[transition-state theory on r²SCAN+rVV10] a single Co adatom on Cu(111) with In in a quarter of its top layer (remark: not checked against measurements; the added element's arrangement is assumed): rate constant k_hop(25 °C) per path, easiest direction = 1500 s⁻¹, rate constant k_hop(100 °C) per path, easiest direction = 110000 s⁻¹, rate constant k_hop(250 °C) per path, easiest direction = 1.5e+07 s⁻¹, rate constant k_hop(400 °C) per path, easiest direction = 2.3e+08 s⁻¹